Ag3CdIn4 in Amm2 by r²SCAN+rVV10 => net magnetization 0.00 μB/atom
Ca4Pd in I4/mmm by r²SCAN (remark: the magnetic order is undecided) => net magnetization 0.11 μB/atom
Co3 Mn1 Y2 in R3̄m, no. 166 by r²SCAN => net magnetization 1.07 μB/atom
Pd4Au3Pb in P4/mmm by r²SCAN => net magnetization 0.00 μB/atom
SrCeHf2O7 in Imma by r²SCAN => net magnetization 0.00 μB/atom
Fe25 Ge12 Hf11 in P4/mmm, no. 123 by r²SCAN => net magnetization 0.00 μB/atom
La1 O10 Tc2 Y1 in P4̄m2, no. 115 by r²SCAN => net magnetization 0.00 μB/atom
La1 O2 Tl1 in R3̄m, no. 166 by r²SCANh => net magnetization 0.00 μB/atom